Calculated properties

## TiIrIn (C2/m)
r²SCAN results
imaginary part of the dielectric constant due to interband transitions at 3 eV: 15
imaginary part of the dielectric constant due to interband transitions at 5 eV: 13

## BaCo2(PO4)2 (R-3, #148)
r2SCAN+U results
average Bader volume of Ba: 24.3 Å^3
average Bader volume of Co: 8.7 Å^3
average Bader volume of P: 2.8 Å^3
average Bader volume of O: 13.9 Å^3

## AuGaO2 (P6_3/mmc, #194)
r²SCAN results
per-atom electron population of the occupied O(2p) states: 4.9
occupied O 2p band center relative to the valence band maximum: -5.18 eV

## CaSn2P2 (P6_3/mmc, #194)
r2SCAN+rVV10 shifted to the HSE06 gap results
calculated absorption onset energy minus bandgap: 1.07 eV
direct absorption edge (α = 10 μm⁻¹): 2.36 eV
direct absorption coefficient at 589 nm: 2.4 per μm
ideal solar cell efficiency for a 0.5 μm thick absorber with direct absorption only: 8.4 %

## CaRu2Al9 (P6/mmm)
r²SCAN results
remark: metallic, and in good metals electrons carry most of the heat
ratio of bulk to shear moduli (K/G): 1.32
vl: 6.81 km s⁻¹
transverse sound velocity: 4.18 km s⁻¹
vm: 4.62 km s⁻¹
characteristic Debye temperature Θ: 534 K
amorphous limit of the lattice thermal conductivity: 1.3 W m-1 K-1

## K3Fe2O4 (Fdd2, #43)
r2SCAN+U results
first-order pressure coefficient of the electronic gap: 34.9 meV/GPa
calculated slope of Eg versus the natural logarithm of volume: -2.34 eV
calculated V(∂Eg^dir/∂V): -2.36 eV
volume scaling exponent of the magnetic moment: 0.12
hydrostatic bulk modulus: 67.0 GPa

## Sc3O2N (Immm)
r²SCAN results
heat of formation: -2.90 eV atom⁻¹

## CaIrGa6 (P4/mmm)
r²SCAN results
optical dielectric constant (real part, 633 nm): -3.7
imaginary relative permittivity (2nk) at 633 nm: 17

## EuCo2P2 (I4/mmm, #139)
r²SCAN results
average imaginary part of the interband relative permittivity (800–2500 nm): 29

## FePd8Au2 (C2/m, #12)
r²SCAN results
Drude plasma energy ħΩ_p: 4.32 eV
root-mean-square Fermi velocity: 3.80 ×10⁵ m/s
figure of merit ρ0λ: 14.4 ×10⁻¹⁶ Ω m²
plasma frequency along the direction where it is lowest: 4.04 eV
max. plasma freq.: 4.79 eV
resistivity–mean free path product along the best axis: 13.1 ×10⁻¹⁶ Ω m²

## Ti2Ni2Sn (P4_2/mnm, #136)
r²SCAN results
per-atom electron population of the occupied Sn(5p) states: 3.2
barycentre of the filled part of the Sn 5p band referenced to the Fermi energy: -3.71 eV

## Ba2Sr8Pd (P-1, #2)
r²SCAN results
⟨q_Bader⟩(Ba): 0.25 e
⟨q_Bader⟩(Sr): 0.29 e
⟨q_Bader⟩(Pd): -2.83 e